a-InGaZnO4 at a low density of 5.53 g/cm³, Zn atom (bonded to 4 O; 3.97 Å from the defect) at an O vacancy (charge 0; the missing O was bonded to 1 In, 2 Ga and 1 Zn; nearest metals Zn at 1.5 Å, Ga at 1.7 Å, Ga at 2.3 Å, In at 2.4 Å and Ga at 3.7 Å) by LAK on r2SCAN geometries (remark: such values missed their lab check; a learned potential made the glass) -> C_Q (e²qQ/h) of ⁶⁷Zn 24.6 MHz